Calculated properties

Ca3Y [P4/nmm, tetragonal], neutral Y monovacancy (V_Y), 32-atom supercell by DFT (r2SCAN) => density of states N(E) averaged over approximately E_F ± 0.4 eV 1.199 states/eV per atom
ordered Ba0.75Sr0.25Au [Im-3m, cubic], neutral antisite Sr on the Ba sublattice (Sr_Ba), 32-atom supercell by hybrid DFT (HSE06) => density of states N(E) averaged over approximately E_F ± 0.4 eV 0.659 states/eV per atom
ZrTi5C6 [P4/mmm] by DFT (r2SCAN) => density of states N(E) averaged over approximately E_F ± 0.4 eV 0.140 states/eV per atom
Heusler HfAu2In, Pb on the In site (Pb_In), 1 in every 8 substituted by DFT (r2SCAN) => density of states N(E) averaged over approximately E_F ± 0.4 eV 0.322 states/eV per atom
WTlOBr4 [C2/m, monoclinic] by r2SCAN+rVV10 => density of states N(E) averaged over approximately E_F ± 0.4 eV 0.567 states/eV per atom
Ta2Te3, two-dimensional structure by MS-PBEl (remark: doubtful) => density of states N(E) averaged over approximately E_F ± 0.4 eV 0.389 states/eV per atom
LiZrCu4 [F-43m, cubic] by DFT (r2SCAN) => density of states N(E) averaged over approximately E_F ± 0.4 eV 0.510 states/eV per atom
Ba2Ag3In4Ga [P-4m2, tetragonal], neutral Ag monovacancy (V_Ag) (4-fold site), 30-atom supercell by WC => density of states N(E) averaged over approximately E_F ± 0.4 eV 0.560 states/eV per atom
Ti3Fe2Al [P4/mmm, tetragonal], neutral antisite Fe on the Ti sublattice (Fe_Ti) (13-fold site), 24-atom supercell by DFT (PBEsol) => density of states N(E) averaged over approximately E_F ± 0.4 eV 0.779 states/eV per atom, spin polarization ratio near the Fermi energy -4.19 %, M_tot per cell 2.558 μ_B, largest atomic spin magnetic moment 2.110 μ_B
full-Heusler FeCo2Ge, Ag on the Fe site (Ag_Fe), 1 in every 8 substituted by DFT (PBEsol) => density of states N(E) averaged over approximately E_F ± 0.4 eV 0.905 states/eV per atom, spin polarization ratio near the Fermi energy -55.75 %, M_tot per cell 39.54 μ_B, largest atomic spin magnetic moment 2.893 μ_B
Zr3Ta2WC6 [P1, triclinic], neutral Zr monovacancy (V_Zr) (site 2 of 3), 36-atom supercell by HSE03 => density of states N(E) averaged over approximately E_F ± 0.4 eV 0.214 states/eV per atom
Zr2Ti3CrN6 [P-1, triclinic], Hf on the Zr site (Hf_Zr), 1 in every 4 substituted by DFT (PBEsol) => density of states N(E) averaged over approximately E_F ± 0.4 eV 0.410 states/eV per atom, spin polarization ratio near the Fermi energy -2.08 %, M_tot per cell 3.101 μ_B, largest atomic spin magnetic moment 1.760 μ_B
BaYPt2P2 [P-3m1, trigonal], neutral Ba monovacancy (V_Ba), 24-atom supercell by mBEEF => density of states N(E) averaged over approximately E_F ± 0.4 eV 0.503 states/eV per atom
CaLa2CoO6 [R-3], neutral La vacancy, 30-atom cell by DFT (PBEsol) => density of states N(E) averaged over approximately E_F ± 0.4 eV 0.443 states/eV per atom, spin polarization ratio near the Fermi energy -90.28 %, M_tot per cell 6 μ_B, largest atomic spin magnetic moment 1.331 μ_B
Mg2LaAg [F-43m, cubic], neutral antisite Mg on the La sublattice (Mg_La), 64-atom supercell by DFT (r2SCAN) => density of states N(E) averaged over approximately E_F ± 0.4 eV 0.636 states/eV per atom
HfZr2TiSi8 [Amm2] by HSE03 => density of states N(E) averaged over approximately E_F ± 0.4 eV 0.249 states/eV per atom